Computed values

Crystal	Symmetry	Method	Calculated density [g cm⁻³]	Energy relative to competing phases [meV/atom]
ZrOTe	No. 129	optB86b-vdW	6.57	16